Calculated properties

crystal, symmetry, system, measured, theory, remark, calculated Eg (direct) [eV]
monoclinic Ga2 S1 Se1 Te1(010), Cm, 7.8 Å film, -, HISS, -, 2.989
ordered Mg0.5Hg0.5S, -, "(010)-oriented slab, about 9 Å thick (on the ordered crystal's own axes), with Pb for the outermost Hg", -, r2SCAN, -, 2.027
orthorhombic Ga1 O2 Tl1(010), Ima2, 4.0 Å film, -, HSE06, -, 3.229
rhombohedral ordered Sn0.8Ge0.2Te(11-20), R-3m, 8.8 Å film, -, HISS, doubtful, 1.021
tetragonal Co1 La1 P2 Pd1(110), P4/nmm, 4.1 Å film, -, HSE12, doubtful, 0.654
SrGaAlSe4, P4/nbm, "(100) surface, 3.8 Å film", -, HISS, -, 3.826
scheelite LiYF4(001), -, 8.0 Å film, bulk LiYF4 (I41/a): band gap 10.48 eV, r2SCAN, -, 7.887
trigonal Al2 O7 Rb2 Sb2(10-11), P-3m1, 12.7 Å film, -, HSE06, -, 3.252
orthorhombic Al1 Ga1 N1 P1(110), Pmc21, 9.1 Å film, -, HISS, -, 2.800
GeSeTe, P21/m, "sheet, 1 layer", -, HSE06, -, 0.439
phenacite-type Ge3N4, -, -, -, HSE06, -, 3.848
rhombohedral Cd1 S1(11-20), R3m, 4.1 Å film, "bulk Cd1 S1 (hexagonal, P63mc): band gap 2.42 eV", HSE06, -, 3.243